| crystal | space group | system | theory | remark | result |
|---|---|---|---|---|---|
| zincite (zinc oxide) | - | substitutional aluminum on the zinc site neighboring substitutional copper on the zinc site, charge 0, C1 symmetry, local vibrational mode: the 3rd highest of 7 | RPBE at r2SCAN's lattice | its lab check passed, but had no case like this; the structure may be metastable in r2SCAN | harmonic frequency 673 cm-1 |
| monoclinic HfO₂, space group P21/c, with Sn substituted on 6.25% of the cation sublattice | - | coherent with the (111) plane of the polar phase at 0% biaxial strain, in its own most stable orientation, one SQS supercell (Hf₃₀Sn₂O₆₄) | DFT (LDA) | not checked against measurements; the monoclinic phase is strongly distorted | relative energy (polar Pca2_1 film = 0) 45.3 meV per formula unit |
| 3C-SiC | F-43m | Mg on Si's site, 3C polytype, charge 0, spin 1, about C3v symmetry, nucleus: Si with 4 C at 1.89 Å, 3.43 Å from the atom with the most spin, mean of 3 alike | PBEsol on HSE06 geometries | - | atomic spin population (Voronoi partitioning) 0.000 electrons |
| partially F-exchanged GaN(101̄0) (6.1 OH per nm² replaced by F), originally with one OH on each top Ga and one H on each top N | - | 0.99 nm² supercell | r2SCAN+rVV10 | - | mean QTAIM (Bader) atomic charge in the starting surface, surface Ga subsequently bonded to 1 added F 1.75 e; mean net atomic charge (Bader) after modification, surface Ga with 1 added F neighbors 1.80 e; dbb(Ga–N), mean over intact back bonds, before modification, surface Ga bonded to 1 added F 1.946 Å; mean bond distance from surface Ga carrying 1 added F to its back-bonded N neighbours, intact bonds, after modification 1.938 Å |